Simulation summary

TiFeNiAl [F4̄3m], ε_biax = +3% in the (001) plane
functional: DFT (LDA)
density of states within about 0.2 eV of the Fermi level: 0.717 states/eV per atom
mean Fermi velocity: 2.976 10⁵ m/s
largest spin moment on one atom: 0.000 μB
energy relative to the unstrained cell: 13.71 meV/atom
mean in-plane stress, positive in tension: 7.229 GPa

D022 MoNi₃ [I4/mmm]
functional: DFT (r2SCAN)
density of states within about 0.2 eV of the Fermi level: 0.718 states/eV per atom
mean Fermi velocity: 3.227 10⁵ m/s
shear modulus (Hill average): 103.0 GPa
Young's modulus (Hill average): 272.3 GPa
elastic constant C11: 343.4 GPa
elastic constant C12: 226.6 GPa

Ti₃RuAg₄ [P4/mmm]
functional: OFR2
density of states within about 0.2 eV of the Fermi level: 0.762 states/eV per atom
spin polarisation near the Fermi level: 1.67 %
largest spin moment on one atom: 0.723 μB

Ti₂AlN [P6₃/mmc], [11̄00] axis strained uniaxially by -2%
functional: DFT (LDA)
density of states within about 0.2 eV of the Fermi level: 0.440 states/eV per atom
energy relative to the unstrained cell: 5.032 meV/atom
uniaxial stress, positive in tension: -6.420 GPa

PtGeSTe [C2/m]
functional: optB86b-vdW
density of states within about 0.2 eV of the Fermi level: 0.500 states/eV per atom

Ir2AlSi [Fm-3m]
functional: DFT (LDA)
density of states within about 0.2 eV of the Fermi level: 1.038 states/eV per atom
mean Fermi velocity: 2.726 10⁵ m/s

ScNi [Pm3̄m]
functional: hybrid DFT (HSE06)
density of states within about 0.2 eV of the Fermi level: 0.481 states/eV per atom
mean Fermi velocity: 8.393 10⁵ m/s

Sc3Ir2Cu [Cmmm]
functional: DFT (LDA)
density of states within about 0.2 eV of the Fermi level: 0.543 states/eV per atom

Ti₃S₄Se₂ [P3m1]
functional: r²SCAN+rVV10
density of states within about 0.2 eV of the Fermi level: 0.175 states/eV per atom

Sr2RuAuSi2 [P-4m2]
functional: r²SCAN+rVV10
density of states within about 0.2 eV of the Fermi level: 0.362 states/eV per atom

Mg₅TiSn₂ [C222], same cell size and shape as Mg₅TiAl₂
functional: DFT (r2SCAN)
density of states within about 0.2 eV of the Fermi level: 0.427 states/eV per atom
spin polarisation near the Fermi level: -1.93 %
largest spin moment on one atom: 1.331 μB

Fe₄HfSi₃ [P4/mmm], -3% (001) biaxial strain, out-of-plane dimension fixed
functional: SCAN
remark: doubtful: the average over energy may be far from the value at the Fermi level itself, and can even change the other way
density of states within about 0.2 eV of the Fermi level: 0.212 states/eV per atom

CdCrF₆ [R3̄], same cell size and shape as ZnCrF₆
functional: vdW-DF-cx
density of states within about 0.2 eV of the Fermi level: 0.803 states/eV per atom
spin polarisation near the Fermi level: 100 %
largest spin moment on one atom: 1.812 μB

Pb₂SnGeP₄ [I4̄], same cell size and shape as Cd₂SnGeP₄
functional: DFT (LDA)
density of states within about 0.2 eV of the Fermi level: 0.420 states/eV per atom

WC-type molybdenum mononitride [P6̄m2], sheared by +1.5% between the [11̄00] and [112̄0] axes
functional: DFT-PBEsol
density of states within about 0.2 eV of the Fermi level: 0.532 states/eV per atom
mean Fermi velocity: 6.412 10⁵ m/s
energy relative to the unstrained cell: 1.615 meV/atom
shear stress: 3.501 GPa

Ti4AlSn [C2/m]
functional: r²SCAN+SOC
density of states within about 0.2 eV of the Fermi level: 0.621 states/eV per atom

La2Y2Ge2O [I4/mmm], on the lattice of La2Y2Sn2O
functional: HISS
remark: doubtful: the average over energy may be far from the value at the Fermi level itself, and can even change the other way
density of states within about 0.2 eV of the Fermi level: 0.843 states/eV per atom

Y₃Ru₂In [P4/mmm]
functional: DFT (LDA)
density of states within about 0.2 eV of the Fermi level: 0.516 states/eV per atom

Cd₄S₃Se [I4/mmm]
functional: DFT-PBEsol
density of states within about 0.2 eV of the Fermi level: 0.194 states/eV per atom

Sn₄SiGe₃ [Pmm2]
functional: r²SCAN+SOC
density of states within about 0.2 eV of the Fermi level: 0.072 states/eV per atom

hafnium disilicide (HfSi₂) [Cmcm], same cell size and shape as NbSi₂
functional: AM05
density of states within about 0.2 eV of the Fermi level: 0.182 states/eV per atom

BaLu₂Se₃ [P3̄m1]
functional: DFT (r2SCAN)
density of states within about 0.2 eV of the Fermi level: 0.418 states/eV per atom
shear modulus (Hill average): 36.17 GPa
Young's modulus (Hill average): 91.90 GPa
elastic constant C11: 111.5 GPa
elastic constant C12: 31.44 GPa
elastic constant C13: 54.94 GPa

PdNb₂Te₆ [C2/m]
functional: r²SCAN+rVV10
density of states within about 0.2 eV of the Fermi level: 0.274 states/eV per atom

Zr3O4 [I4/mmm]
functional: WC
density of states within about 0.2 eV of the Fermi level: 0.212 states/eV per atom

Zr4FeNi [P4/mmm]
functional: DFT (LDA)
density of states within about 0.2 eV of the Fermi level: 1.179 states/eV per atom
spin polarisation near the Fermi level: 0.46 %
largest spin moment on one atom: 0.343 μB

Al₄AsN₃ [P3m1]
functional: DFT-PBEsol
density of states within about 0.2 eV of the Fermi level: 0.167 states/eV per atom

LaCo2B2 [Fddd], on the lattice of YCo2B2
functional: WC
density of states within about 0.2 eV of the Fermi level: 0.435 states/eV per atom

BaMgAg₂Al₂ [P3̄m1]
functional: DFT (LDA)
density of states within about 0.2 eV of the Fermi level: 0.505 states/eV per atom

CaCuO₂ [P4/mmm], [110] axis strained uniaxially by +1.5%
functional: DFT-PBEsol
density of states within about 0.2 eV of the Fermi level: 0.178 states/eV per atom
mean Fermi velocity: 6.634 10⁵ m/s
energy relative to the unstrained cell: 2.484 meV/atom
uniaxial stress, positive in tension: 4.653 GPa

RuRh [P6̄m2]
functional: HISS
density of states within about 0.2 eV of the Fermi level: 0.763 states/eV per atom
mean Fermi velocity: 6.394 10⁵ m/s

NiIn₂ [P4/mmm]
functional: MS1
density of states within about 0.2 eV of the Fermi level: 0.503 states/eV per atom
mean Fermi velocity: 7.443 10⁵ m/s

NiAlGe [F4̄3m], pressurized to 16 GPa
functional: DFT (LDA)
density of states within about 0.2 eV of the Fermi level: 0.304 states/eV per atom
mean Fermi velocity: 9.523 10⁵ m/s